Calculated properties

formula  system  method  remark  result
α-quartz SiO2(0001) with a geminal silanol density of 9.7 nm⁻²  etch step (*O)SiCl3 + HCl(g) + H2O(g) → *OH + H2O(g) + SiCl4(g) (HCl breaking the last Si-O back bond, with H2O as the proton's relay; once the site has reacted with 1 HCl), simulation box with 1.44 nm² in-plane area  transition-state theory on HSE06-D3(BJ)//r2SCAN+rVV10 with a ωB97M-V cluster correction  r2SCAN+rVV10 missed its lab check on barriers; a higher saddle may lie on the way; a proton is already shared or passed in the adsorbed state  log10(k/s⁻¹) for barrier crossing from the adsorbed state at 25 °C -7.9; log10(k/s⁻¹) for barrier crossing from the adsorbed state at 250 °C 1.5; log10(k/s⁻¹) for barrier crossing from the adsorbed state at 600 °C 6.6
α-Al2O3(0001) after chlorination, bearing 5.1 terminal Cl and 5.1 bridging OH per nm²  reaction O-H* + Ti(OiPr)4 → O-Ti(OiPr)3* + iPrOH (first ligand exchange), slab model with a 1.37 nm² lateral cell  transition-state theory on ωB97M-V//r2SCAN+rVV10  r2SCAN+rVV10 missed its lab check on barriers; a higher saddle may lie on the way; a lower path may exist; the saddle covers only a later part of the step  log10 of the rate constant in s⁻¹ from an intermediate at 100 °C -30.0; log10 of the rate constant in s⁻¹ from an intermediate at 200 °C -20.9; log10 of the rate constant in s⁻¹ from an intermediate at 300 °C -14.9; log10 of the rate constant in s⁻¹ from an intermediate at 400 °C -10.6
β-Si3N4(0001) with 6.0 Si-H and 6.0 NH per nm²  etch step (*N)2(*NH)SiH + HF(g) + H2O(g) → (*N)(*NH)SiHF + *NH + H2O(g) (HF breaking the Si-N back bond (to *N), with H2O as the proton's relay), 1.50 nm² cell  transition-state theory on r2SCAN+rVV10  this method missed its lab check on barriers  log10(k/s⁻¹) for barrier crossing from the adsorbed state at 25 °C -3.9; log10(k/s⁻¹) for barrier crossing from the adsorbed state at 250 °C 3.1; log10(k/s⁻¹) for barrier crossing from the adsorbed state at 600 °C 6.9
Ge(111), with one H on each top Ge atom  etch step (*Ge)GeH2(OH) → *GeH + GeH(OH)(g) (GeH(OH) leaving), 1.25 nm² cell  transition-state theory on HSE06-D3(BJ)//r2SCAN+rVV10  r2SCAN+rVV10 missed its lab check on barriers  barrier-crossing rate constant at 25 °C, expressed as log10(k/s⁻¹) -14.8; barrier-crossing rate constant at 250 °C, expressed as log10(k/s⁻¹) -2.3; barrier-crossing rate constant at 600 °C, expressed as log10(k/s⁻¹) 4.4